Compound, Symmetry, Case, Theory, Remark, Surface energy σ [J m⁻²], experiment
intermetallic Ta2Mo, "Fmmm, orthorhombic", "(001) slab, film thickness 20.4 Å", SCAN, doubtful: it includes the strain energy of another functional's geometry, 2.58, -
orthorhombic MgGeN2, Pna21, "(100) surface, 13.8 Å film", PBE+D3, doubtful: it includes the strain energy of another functional's geometry, 1.99, -
C2 Ge1 Si3, "C222_1, orthorhombic", "(110) slab, film thickness 9.1 Å", DFT (PBE), doubtful: it includes the strain energy of another functional's geometry, 1.16, -
zinc blende cadmium monosulfide, "F-43m, cubic", "(110) slab, film thickness 12.4 Å", PW91, doubtful: it includes the strain energy of another functional's geometry, 0.36, -
diiron trioxide (Fe2O3), "R-3c, rhombohedral", "(0001) slab, film thickness 8.8 Å", DFT (PBEsol), -, 1.45, "Fe2O3 (haematite, R-3c): mean surface energy = 1.357 J/m² (surface free energy in vacuo)"
elemental tantalum (Ta), "Im-3m, cubic", "(111) slab, film thickness 5.7 Å", PET-OMat-S (machine-learned potential), -, 2.60, "Ta (bcc, Im-3m): mean surface energy = 2.8 J/m²"
ReCoP, Pnma, "(010) surface, 3.8 Å film", DFT-LDA, doubtful: it includes the strain energy of another functional's geometry, 2.92, -
rock-salt CaO, Fm-3m, "(001) surface, 14.2 Å film", DFT-LDA, -, 0.85, "CaO (Fm-3m): mean surface energy = 1.31 J/m² (296 K, total surface energy, heat of solution)"